First-principles data

| crystal | symmetry | method | mean electron mass [m_e] |
|---|---|---|---|
| ZnCN$_{2}$ | R$\bar{3}$m | OFR2 | 0.70 |